Calculated properties

| compound | space group | theory | formation energy [eV/atom] |
|---|---|---|---|
| CeTi2O5 | Pmmn, No. 59 | DFT-HSE06 | -3.33 |
| SrAs2O6 | P-31m, No. 162 | DFT-r2SCAN | -1.93 |